DFT results

Calculations on the (110) surface of CaScO(BO3) (Pnma, No. 62) (terminated by a half layer of O, with B beneath) with r2SCAN yield a filled surface states above valence top of 0.20 eV, an empty surface states below conduction bottom of 0.25 eV and a tensile surface stress averaged over directions of 0.8 N/m.

Calculations on N on O's site next to Si on Hf's site in monoclinic HfO2 (P21/c) with HSE06 yield a metastable transition level above valence band (+2/+1) of 2.20 eV, a metastable transition level below conduction band (+2/+1) of 3.49 eV, a metastable transition level above valence band (+1/0) of 2.42 eV, a metastable transition level below conduction band (+1/0) of 3.26 eV, a metastable transition level above valence band (0/-1) of 1.89 eV and a metastable transition level below conduction band (0/-1) of 3.80 eV.